1. Fr5I3BrCl in R3m: r2SCAN+rVV10 density 5.93 g/cm^3, decomposition energy (negative if stable) 21 meV/atom
2. Zr5Sn3O in P63/mcm: r²SCAN density 7.74 g/cm^3, decomposition energy (negative if stable) 13 meV/atom, cohesive energy (E_coh) 5.71 eV per atom, electronic density of states at the Fermi level N(EF) 0.56 per eV per atom
3. HfTaOs6B in P4/mmm: r²SCAN density 19.49 g/cm^3, decomposition energy (negative if stable) 149 meV/atom, cohesive energy (E_coh) 7.94 eV per atom, electronic density of states at the Fermi level N(EF) 0.91 per eV per atom
4. Cs2NaScAs2 in Ibam: GGA-PBE density 3.89 g/cm^3, decomposition energy (negative if stable) -77 meV/atom, cohesive energy (E_coh) 2.85 eV per atom